Computed values

formula & space group & system & theory & remark & result \\
\hline
hexagonal GeO$_2$ & - & hafnium replacing germanium next to silicon replacing germanium (Hf$_\text{Ge}$–Si$_\text{Ge}$), charge +1, spin 1/2, about C1 symmetry, nucleus: Ge with 4 O at 1.73 to 1.74 Å, 4.4 Å from the atom with the most spin & hybrid DFT (HSE06) & HSE06, which gave the structure, may spread the hole too far & quadrupole coupling eQVzz/h of ⁷³Ge 10.1 MHz; field-gradient asymmetry η 0.85; net spin on the atom (in its Voronoi cell) -0.001 electrons; net p spin on the atom (in its PAW sphere) -0.001 electrons; net d spin on the atom (in its PAW sphere) 0.001 electrons \\
4H-SiC & P63mc & B on Si's site next to Ge on Si's site, 4H polytype, charge 0, spin 1/2, on the hexagonal site of Si and the hexagonal site of Si, about C1 symmetry, nucleus: Ge with 4 C at 1.96 to 1.98 Å, part of the defect, 3.66 Å from the atom with the most spin & DD-PBE0 on HSE06 geometries & - & quadrupole coupling eQVzz/h of ⁷³Ge -4.74 MHz; net spin on the atom (in its Voronoi cell) 0.000 electrons \\
C-type Y$_2$O$_3$ & - & germanium replacing yttrium next to nitrogen replacing oxygen (Ge$_\text{Y}$–N$_\text{O}$), charge -1, spin 1/2, on the Y site with 6 O at a mean 2.28 Å, about C1 symmetry, nucleus: Ge with 1 N at 1.82 Å and 2 O at 1.91 to 1.95 Å, part of the defect and with the most spin & PBEsol on HSE06 geometries & this charge is never the stable one & quadrupole coupling eQVzz/h of ⁷³Ge 58.9 MHz; net spin on the atom (in its Voronoi cell) 0.416 electrons \\
w-AlN & - & germanium replacing aluminum next to a hydrogen interstitial (Ge$_\text{Al}$–H$_\text{i}$), charge +1, spin 1/2, about Cs symmetry, nucleus: Ge with 4 N at 1.87 Å, part of the defect, 2.52 Å from the atom with the most spin & r²SCAN on HSE06 geometries & this charge is never the stable one & quadrupole coupling eQVzz/h of ⁷³Ge -3.68 MHz; net spin on the atom (in its Voronoi cell) 0.001 electrons \\